Calculated properties

According to PBE, SbPbBiO6 (P312, No. 149) has a lowest optical phonon frequency at Γ (imaginary shown as negative) of 68.65 cm-1.